In5Sc (Fmmm) by r²SCAN => net spin moment 0.00 μB per atom
La2ScMoO6 (P21/c) by r²SCAN => D_calc 6.44 g/cm^3, formation energy with respect to competing phases 38 meV atom⁻¹, crystal binding energy relative to isolated atoms 6.78 eV atom⁻¹